crystal	space group	case	method	remark	result
Cd3HgS3Se	P4/mmm	-	vdW-DF2	-	mean density of states in a window of roughly ±0.2 eV centred on EF 0.188 states/eV per atom
Ni2CuSn2	P3m1	-	DFT-r2SCAN	-	mean density of states in a window of roughly ±0.2 eV centred on EF 0.336 states/eV per atom
Ta2Cu2C	R-3m	-	r2SCAN+SOC	-	mean density of states in a window of roughly ±0.2 eV centred on EF 0.223 states/eV per atom
Sc6TeSe	Amm2	+2% biaxial strain in the (001) plane	rMS-RPBEl	doubtful: the average over energy may be far from the value at the Fermi level itself, and can even change the other way	mean density of states in a window of roughly ±0.2 eV centred on EF 1.146 states/eV per atom
Pt2In3	P-3m1	-4.5% uniaxial strain along [0001]	DFT-HSE06	-	mean density of states in a window of roughly ±0.2 eV centred on EF 0.184 states/eV per atom
Sc2CdGa2	P4/mbm	-	DFT (LDA)	-	mean density of states in a window of roughly ±0.2 eV centred on EF 0.665 states/eV per atom
Sc6In2N	Fm-3m	biaxially strained by +3% in the (111) plane, cell otherwise fixed	rSCAN	-	mean density of states in a window of roughly ±0.2 eV centred on EF 1.018 states/eV per atom
alpha-chromium	-	-1% (001) biaxial strain	DFT-PBEsol	-	mean density of states in a window of roughly ±0.2 eV centred on EF 0.690 states/eV per atom; average electron speed at the Fermi level 5.364 10⁵ m/s; energy relative to the unstrained structure 4.738 meV per atom; average in-plane stress (σxx + σyy)/2 (tensile > 0) -6.072 GPa
Nb2AuC	P63/mmc	+3% biaxial strain in the (11-20) plane	MS2	-	mean density of states in a window of roughly ±0.2 eV centred on EF 0.535 states/eV per atom
Sr2RuZrO6	P4/mmm	-	DFT-r2SCAN	-	mean density of states in a window of roughly ±0.2 eV centred on EF 0.200 states/eV per atom; spin polarization P close to the Fermi level -88.35 %; highest spin magnetic moment among all atomic sites 1.190 μ_B
Sr4GaSi3	Pmm2	-	DFT-r2SCAN	-	mean density of states in a window of roughly ±0.2 eV centred on EF 0.267 states/eV per atom
SrMg2Au2Al2	R-3m	-	TPSS	-	mean density of states in a window of roughly ±0.2 eV centred on EF 0.536 states/eV per atom
Y4SiGeSe2	Cmmm	on the lattice of Y4SiGeTe2	MGGAC	-	mean density of states in a window of roughly ±0.2 eV centred on EF 0.173 states/eV per atom
La3Al4Ge2	C2/m	-	DFT-HSE06	-	mean density of states in a window of roughly ±0.2 eV centred on EF 0.297 states/eV per atom; G_Hill 59.00 GPa; Hill-averaged Young's modulus 139.7 GPa; Poisson's ratio (Voigt–Reuss–Hill average) 0.184; longitudinal wave velocity of the polycrystalline aggregate 5.442 km/s; vt (polycrystal) 3.387 km/s
Nb3SnC	Cmcm	+3% (100) biaxial strain	DFT-r2SCAN	doubtful	mean density of states in a window of roughly ±0.2 eV centred on EF 0.671 states/eV per atom; energy relative to the unstrained structure 16.65 meV per atom
Fe5In	P-3m1	-	DFT (LDA)	-	mean density of states in a window of roughly ±0.2 eV centred on EF 0.696 states/eV per atom; spin polarization P close to the Fermi level -15.61 %; highest spin magnetic moment among all atomic sites 2.287 μ_B
BaMgCu2P2	P-3m1	biaxially strained by +3% in the (10-10) plane, cell otherwise fixed	DFT-HSE06	-	mean density of states in a window of roughly ±0.2 eV centred on EF 0.032 states/eV per atom
ruthenium diselenide (RuSe2)	P6_3/mmc	-	r2SCAN+D3(BJ)	-	mean density of states in a window of roughly ±0.2 eV centred on EF 0.846 states/eV per atom; G_Hill 20.92 GPa; Hill-averaged Young's modulus 55.50 GPa; total energy with respect to the pyrite-type structure 381.6 meV per atom; Poisson's ratio (Voigt–Reuss–Hill average) 0.326
Hf3AlP	Cmcm	-	DFT-HSE06	-	mean density of states in a window of roughly ±0.2 eV centred on EF 0.507 states/eV per atom
Y2Cd3Si2	C2/m	-	DFT-r2SCAN	-	mean density of states in a window of roughly ±0.2 eV centred on EF 0.433 states/eV per atom; G_Hill 40.20 GPa; Hill-averaged Young's modulus 102.4 GPa; Poisson's ratio (Voigt–Reuss–Hill average) 0.274; longitudinal wave velocity of the polycrystalline aggregate 4.522 km/s; vt (polycrystal) 2.523 km/s
HfNbCGe	P-3m1	-	DFT-PBEsol	-	mean density of states in a window of roughly ±0.2 eV centred on EF 0.362 states/eV per atom
Sc2PSe	Pmmn	same cell size and shape as Sc2AsSe	DFT-PBEsol	-	mean density of states in a window of roughly ±0.2 eV centred on EF 0.351 states/eV per atom; G_Hill 56.16 GPa; Hill-averaged Young's modulus 136.1 GPa; Poisson's ratio (Voigt–Reuss–Hill average) 0.211; longitudinal wave velocity of the polycrystalline aggregate 6.048 km/s; vt (polycrystal) 3.659 km/s
LaNi2AsN	Cmcm	strained +1.5% in shear between [001] and [010]	DFT-PBEsol	-	mean density of states in a window of roughly ±0.2 eV centred on EF 0.699 states/eV per atom; energy relative to the unstrained structure 0.757 meV per atom; tangential stress 1.137 GPa
MnRu5	Amm2	same cell size and shape as MnFe5	DFT-PBEsol	-	mean density of states in a window of roughly ±0.2 eV centred on EF 0.632 states/eV per atom